formula  symmetry  system  theory  remark  result  experiment
TiPbO3  Imma  -  DFT-r2SCAN  -  max. Γ phonon freq. (computed cell) 764.4 cm^-1  -
Mo2HfO8  P-3m1  (0001)-plane biaxial strain: -1.2%  r2SCAN+rVV10  doubtful: it relaxed to a cell whose proportions differ from the given one's by over 8%  V/N 15.4 Å³/atom  -
SnBaNaK  F-43m  -  DFT-r2SCAN  -  density ρ 3.701 g/cc; average nearest-neighbor distance 3.592 Å; unit cell dimension a 8.296 Å; average of the 8 shortest interatomic distances from the Ba site 3.592 Å  -
BaSrCa4La2Ni2  I4/mmm  -  HISS  -  V/N 37.7 Å³/atom  -
SmIr2Sn2  I4/mmm  -  LDA (VWN)  -  magnetic moment 1.17 μB per atom  -
NbTaCaO6  Cm  -  DFT-r2SCAN  -  softest optical mode frequency at q = 0 (negative if unstable) 131.1 cm^-1; mean electronic dielectric constant ε∞ 3.838; directionally averaged long-wavelength refractive index 1.959  -
Sn4Ag4CaBa  Cmmm  -  DFT-r2SCAN  -  V/N 25.9 Å³/atom  -
GaCd2AgTe4  Pmn2_1  -  DFT-PBEsol  -  softest optical mode frequency at q = 0 (negative if unstable) 27.63 cm^-1  -
VTl3Se4  I-43m  -  DFT-HSE06  -  V/N 30.4 Å³/atom  -
Ir2MoMg  P4/mmm  -  DFT-r2SCAN  -  single-crystal elastic constant C13 154.4 GPa; single-crystal elastic constant C33 257.5 GPa; single-crystal elastic constant C44 153.3 GPa; νH 0.254; polycrystalline longitudinal elastic wave velocity vl 5.163 km s⁻¹; aggregate shear-wave velocity VS 2.963 km s⁻¹  -
TlCs3F4  R3m  (0001)-plane biaxial strain: +2%  optB88-vdW  -  energy relative to the unstrained structure 1.939 meV atom⁻¹; average in-plane stress (tensile positive) 0.625 GPa  -
cubic ZrMnF6  -  +1% equibiaxial strain in (001), other strain components zero  DFT-r2SCAN  without LO-TO splitting  highest optical phonon frequency at Γ 625 cm^-1  -
AlV2Nb  I4/mmm  -  HSE03  -  calculated energy band gap 0.00 eV  -
AlBAs2  P-4m2  -  PET-OMAD-S+D3(BJ) (machine-learned potential)  -  isotropic average of the lattice thermal conductivity tensor at 300 K 77.03 W m-1 K-1; κ_lat ⊥ c at 300 K 84.82 W m-1 K-1; c-axis lattice thermal conductivity at 300 K 61.45 W m-1 K-1; direction-averaged lattice contribution to the thermal conductivity at 300 K with every element isotopically pure 78.00 W m-1 K-1  -
Pt2PdRh3La3Ca3  C2  -  DFT-r2SCAN  -  V/N 23.3 Å³/atom  -
Nb2Sr2O7  Cmc2_1  -  HISS  -  calculated energy band gap 4.92 eV  band gap = 3.9 eV (layered perovskite)
Fe2MnSi  Fm-3m  [001] axis strained uniaxially by +1.5%  DFT-HSE06  doubtful  energy relative to the unstrained structure -23.23 meV atom⁻¹; uniaxial stress (tension positive) -12.67 GPa  -
SnAl4SiSe2  I-4  -  PET-OMat-S (machine-learned potential)  -  aggregate shear-wave velocity VS 2.942 km s⁻¹; Debye temperature ΘD from the average sound velocity 329.5 K  -
RhPt5  Cmmm  +1.5% biaxial strain in the (010) plane  DFT-r2SCAN  without LO-TO splitting  highest optical phonon frequency at Γ 191 cm^-1  -
AgY2Ga  Fm-3m  -  SCAN  -  N(E) within ~0.2 eV of EF 0.600 states/eV per atom; average electron speed at the Fermi level 3.703 10⁵ m/s  -
Ir5Fe  Cmmm  -  DFT-HSE06  -  calculated energy band gap 0.00 eV  -
PdV  Pmma  -  HSE12  -  softest optical mode frequency at q = 0 (negative if unstable) -345.8 cm^-1  -
PdSeO4  C2/c  -  DFT-HSE06  -  calculated energy band gap 3.31 eV  -
SnCa8GeP2  I4/mmm  at a pressure of 3 GPa  DFT-r2SCAN  -  volumetric strain -6.206 %  -